Calculated properties

## LaAlPAs in R3m, rhombohedral
DFT-r2SCAN results
V/N: 29.0 Å3/atom

## In2MnCuF6 in Fm-3m, cubic
OFR2 results
magnetization M: 0.40 μB/atom